First-principles data

crystal, space group, theory, theoretical minimum direct band gap [eV]
Zn3STe2, C222, MS2, 0.656